Compound, Symmetry, Method, Result
KY18Cu5Si6S42, R3, r2SCANh, volume 20.4 Å³/atom
B2BaO7Sb2, R32, G₀W₀@r2SCAN, "calculated excess of the least direct gap over the band gap by G0W0, before the exciton 0.56 eV"
B2GaO6Sc, R-3, DFT-HSE06, magnetic moment 0.00 μB/atom
C3GeHf8N16, P-3m1, r2SCANh, calculated band gap with spin-orbit coupling 2.84 eV; density 8.23 g/cm³; energy above competing phases 129 meV/atom